{"formula": "MnRh", "sg": "Pm-3m, no. 221", "xc": "GGA-PBEsol", "remark": "not the ground state; doubtful: the cell's symmetry or starting geometry may have kept it from a lower structure", "formation energy from the elements [eV atom⁻¹]": -0.05}